gas-phase dissociation MgHEt⁻ → MgEt⁻ + H by ωB97M-V//ωB97X-D3(BJ) (remark: not checked against measurements; the ion is at best metastable) => dissociation energy at 0 K 2.14 eV